| formula | system | functional | remark | r(Mo–N) for the bond formed, product structure [Å] |
|---|---|---|---|---|
| AlN(0001), with NH2 on three in four of the top Al atoms and NH3 on the rest | reaction N-H* + MoOCl4 → N-MoOCl3* + HCl, 1.00 nm² cell | r2SCAN+rVV10 | other bonds change too; the polar slab has an unscreened field | 1.77 |